According to r2SCAN, Be₂Pb₂AsP₃ (space group No. 5) has a ρ of 5.79 g/cm³, an energy above the lowest-energy combination of other phases of 175 meV atom⁻¹ and an atomisation energy per atom of 3.38 eV/atom.
According to HSE06, Mg3InN (space group Pm-3m) has a net magnetic moment μ of 0.00 μB per atom.
At the HSEsol level, Cs10SbAsS8Cl4 (space group Imm2) shows a computed band gap with SOC of 3.44 eV, a ρ of 3.38 g/cm³ and an energy above the lowest-energy combination of other phases of 48 meV atom⁻¹.
According to r2SCAN, SrPd₂Al₅(100) (space group No. 71) has a WF of 4.00 eV.
At the r²SCAN+U level, Zn₁₆W₇MoO₃₂ (space group No. 5) shows a net magnetic moment μ of 0.00 μB per atom.
According to r²SCAN+rVV10, MgP₂O₆ (space group No. 15) has a net magnetic moment μ of 0.00 μB per atom.
At the r²SCAN+rVV10 level, Cu₃AuIn₄Te₈ (space group No. 1) shows a V/N of 30.5 Å³/atom.
According to r2SCAN, the P interstitial (Pᵢ) in Sr₃Y(BO₃)₃ (space group No. 148) has a ΔV on adding one P atom of 35.8 Å^3 and a M_tot(host cell + one P atom) − M_tot(host cell) of 1 μ_B.
At the r2SCAN level, ScFeSi (space group Pnma) shows an E_form of -0.61 eV/atom.
According to r²SCAN+rVV10, alpha-Mg₃Sb₂ has an E_form of -0.49 eV/atom. In experiments on it, the formation enthalpy is -300.1 kJ/mol.
At the HSE06 level, Cu2HgSnTe2Se2 (space group Fmm2) shows a computed bandgap of 0.16 eV.
According to r²SCAN+rVV10, TiPdAl (space group No. 194) has an equilibrium crystal shape (ECS) elongation of 1, an ECS flatness of 1.25, a weighted surface energy of the Wulff shape of 1.958 J/m2, a 5 nm particle formation energy of -0.449 eV/atom and a Wulff crystal sphericity of 0.94.
According to r²SCAN+rVV10, NiInSb (space group No. 216) has a net magnetic moment μ of 0.00 μB per atom.
At the r²SCAN+rVV10 level, KVO₃(130) (space group No. 57) shows a surface energy γ of 0.48 J/m2.
At the r²SCAN+rVV10, without spin-orbit coupling, at 300 K level, PrCuS₂ (space group No. 14) shows an electron density-of-states effective mass of 0.52 m_e and a hole density-of-states effective mass of 0.89 m_e.
According to r²SCANh, Be15SnSi16As32 (space group I-4) has a V/N of 19.1 Å³/atom.
At the r2SCAN level, V3Co (space group Fm-3m) shows a ρ of 7.09 g/cm³, an energy above the lowest-energy combination of other phases of 93 meV atom⁻¹, an atomisation energy per atom of 4.75 eV/atom and a density of states at the Fermi level of 0.73 per eV per atom.
According to r²SCAN, for its lowest face, YZrB₄ (space group No. 47) has a γs of 2.35 J/m2 and a Φ of 3.61 eV.
At the r2SCAN level, CuCdIn₄(112) (space group No. 124) shows a WF of 4.03 eV.
According to r²SCAN+rVV10, In24IrAs7Se48 (space group P1) has a net magnetic moment μ of 0.00 μB per atom.
According to r²SCAN+U, Y₂MnFeO₆ (space group No. 14) has a V/N of 11.3 Å³/atom.
According to r2SCAN, YMn₂Si₂ (space group No. 139) has a mean formation energy of a set of vacancies of 2.43 eV.
According to r²SCAN+U, VSiO₃ (space group No. 15) has a shear modulus of elasticity of 79 GPa and an E-modulus of 202 GPa.
At the HSE06 level, TeSe₂O₆ (space group No. 14) shows a computed Eg^dir of 2.97 eV and a computed band gap with SOC of 2.62 eV.
At the r²SCAN+rVV10 level, Y₆Cu₂Ag (space group No. 71) shows an E_form of -0.15 eV/atom.
At the r2SCAN level, Ba₂CuScO₄ (space group No. 123) shows a B0 of 97 GPa.
At the r²SCAN+rVV10 level, trigonal Te(101̄0) (space group No. 152) shows an ionization energy of 4.94 eV. Measurements on Te (P3121) find an ionisation energy of 4.9 eV (photoemission threshold).
According to r2SCAN, the (102) surface of C2N2 (space group Pbca) has a surface energy γ of 0.05 J/m2.
According to HSE06+D3, InSbTe₃ (space group No. 160) has a computed bandgap of 0.07 eV.
At the r2SCAN level, the (211) surface of CsK3Li12Si4O16 (space group I4/m) shows a surface energy γ of 0.70 J/m2.
According to r²SCAN+rVV10, In15RhSe16S8 (space group P1) has a shear modulus of elasticity of 9 GPa and an E-modulus of 22 GPa.
According to r²SCAN+rVV10, Li₅GeAs₃ (space group No. 15) has a V/N of 18.1 Å³/atom.